Simulation summary

HSE06 ΔSCF on r2SCAN geometries run on CdTe (cadmium telluride), Cl–Ag complex (Cl_Te–Ag_Cd), charge 0, atom: Cl with 3 Cd at 2.75 to 2.76 Å, part of the defect (remark: such values missed their lab check, which had only other elements) finished: core-level Cl 2p binding-energy shift (relative to Cl on Te's site at charge +1) = -0.28 eV